Simulation summary

Compound	Case	Theory	Remark	Result
thermal ALD of Ir on Ir(211) from Ir(CH2CHCH2)3, then NH3	doses: 10 Pa for 2 s then 100 Pa for 10 s, with 5 s purges	a mean-field microkinetic model on rev-vdW-DF2 (worse than guessing on published processes)	this model missed its lab check; every site acts as a step edge in the model; the precursor already loosens a ligand as it lands; the model has no sink for the precursor's carbon, so any that stays limits growth; no growth of Ir, with solid C favoured; that may be false, as this functional puts deposition too far uphill; a gap in growth may be false, as a full layer can jam in the model	net Ir atom uptake per ALD cycle at 200 °C 0.018 atoms/nm²
thermal ALD of IrSi on Si-terminated IrSi(011) (axes b < a < c) from Ir(EtCp)(cod), then SiH3CH3	doses: 10 Pa for 2 s then 100 Pa for 10 s, with 5 s purges, cod: 1,5-cyclooctadiene	a mean-field microkinetic model on rev-vdW-DF2 (worse than guessing on published processes)	this model missed its lab check; growth from the precursor alone may be false; the model has no sink for the precursor's carbon, so any that stays limits growth; no growth of IrSi, with solid C favoured; that may be false, as this functional puts deposition too far uphill	net Ir atom uptake per ALD cycle at 100 °C 0.00 atoms/nm²; net Si atom uptake per ALD cycle at 100 °C 0.00 atoms/nm²; net Ir atom uptake per ALD cycle at 300 °C 0.00 atoms/nm²; net Si atom uptake per ALD cycle at 300 °C 0.00 atoms/nm²; net Ir atom uptake per ALD cycle at 400 °C 0.00 atoms/nm²; net Si atom uptake per ALD cycle at 400 °C 0.00 atoms/nm²